DFT results

1. V2AlO4 in Imma: PBEsol net magnetization 0.7 μB/atom